First-principles data

PBEsol gives Hf2Zr2CN3 (#156) (1.5 GPa) a volume of 11.7 Å³/atom.
r²SCAN gives Fe2Ru9Cu (P4/mmm) (remark: doubtful) a lattice constant a of 3.759 Å, a lattice constant c of 11.28 Å, a density of 11.31 g/cm³ and a mean distance to the nearest neighbour of 2.640 Å.
mTASK predicts that InGa7Te3Se5 (#156) (+1.5% isotropic strain within the (0001) plane) has a calculated band gap of 1.29 eV.
r2SCAN+SOC gives Heusler Ni2CuSn (+1% axial strain in the [110] direction) a density of states within about 0.2 eV of the Fermi level of 0.527 states/eV per atom, a mean Fermi velocity of 6.339 10⁵ m/s, an energy relative to the unstrained cell of 0.258 meV/atom and a uniaxial stress, positive in tension of 0.355 GPa.
SCAN+rVV10 predicts that HfZrSn2S8 (#10) has a volume of 23.1 Å³/atom.
PBEsol predicts that Na2AuGaF6 (#12) has an electron effective mass of 0.83 m_e.
r²SCAN gives LaYTa2O8 (#5) (+2% isotropic strain within the (001) plane) a longest distance from Y to its first shell of neighbours of 2.499 Å and a strain normal to the (001) plane of -1.772 %.
HISS gives Mn2AlIn (P4/mmm) a magnetic moment of 2.15 μB/atom.
PET-OMat-S (machine-learned potential) predicts that NbIrCuAl5 (#156) has an elastic constant C44 of 62.08 GPa, a Poisson's ratio (Hill average) of 0.326, a longitudinal speed of sound in a polycrystal of 5.472 km/s, a transverse speed of sound in a polycrystal of 2.778 km/s and an elastic Debye temperature of 369.3 K.
r2SCAN+SOC gives Ti3ZrBi2P2 (#164) (P3m1 ordered phase, 4% dissimilar pairs) a calculated band gap of 0.00 eV.
r²SCAN predicts that BaSn2Te3 (#164) (P3m1 ordered phase, 17% dissimilar pairs) has an energy relative to the P-3m1 order with 33% unlike pairs of -12.64 meV/atom.
PET-OMat-S (machine-learned potential) gives MgSn2HgSe4 (#65) a volume of 25.4 Å³/atom.